| compound | space group | system | theory | computed band gap [eV] |
|---|---|---|---|---|
| Sc$_6$ZnTe$_2$ (10$\bar{1}$0) | P$\bar{6}$2m | 6.7 Å thick | HISS | 0.00 |
| PbHg$_3$Se$_4$ | Pmn2$_1$ | - | HSE06 | 1.40 |
| CoAgCu | C2/m | - | HSE06 | 0.00 |
| MgLa$_2$Cu$_2$ (101) | P4/mbm | 3.5 Å thick | HSE06 | 0.00 |
| CaZrIr$_2$Al | I$\bar{4}$m2 | - | HSE06 | 0.00 |
| YI$_3$ | R$\bar{3}$ | nanosheet, 2L | LDA | 2.90 |
| CoIn (10$\bar{1}$0) | P6/mmm | 10.4 Å thick | PBEsol+DMFT | 0.00 |
| BaLa$_5$Sb$_6$ (010) | C2/m | 20.8 Å thick | HSEsol | 0.00 |
| D019 Fe$_3$Ga (10$\bar{1}$0) | - | 4.4 Å thick | GAM | 0.00 |
| SrCoGe$_2$ (11$\bar{2}$0) | R$\bar{3}$m | 8.0 Å thick | HSE06 | 0.00 |
| Ge5Si3C2 | Imm2 | (010) surface, 7.3 Å film | HSE06 | 0.00 |
| Cu2Pd4AuSn | Amm2 | - | mBEEF | 0.00 |